Simulation summary

PBEsol ΔSCF on r2SCAN+rVV10 geometries run on clean monoclinic HfO₂(001) slab, C atom (bonded to 2 H, C and Zn) of intact adsorbed ZnEt2, θ = 0.95 nm⁻² (remark: its lab check passed, but had no case like this; the surface is metastable, as it has a lower form) finished: EB(C 1s) (adsorbate-free surface E_vac = 0, calibrated to one experimental line) = 289.29 eV